HISS predicts that a Hf_Ta center in Ta4Mo5 in I4/mmm (1 in 12) has a near-Fermi-level density of states (DOS, window half-width ≈ 0.4 eV) of 0.570 states/eV per atom.
PET-OMat-S (machine-learned potential) gives Hf4GeC2P in P-6m2 an elastic stiffness c44 of 134.0 GPa, a Poisson's ratio (Voigt–Reuss–Hill average) of 0.230, a polycrystalline longitudinal sound velocity of 5.239 km/s, a transverse sound velocity v_t of the polycrystalline aggregate of 3.101 km/s and a Debye temperature from elastic wave velocities of 409.2 K.